DFT (PBEsol) run on BaRhSnGe2 [#107] finished: resistivity at 300 K = 22.6 μΩ cm
DFT (PBEsol) run on BaRh2AsP [#107] finished: resistivity at 300 K = 35.8 μΩ cm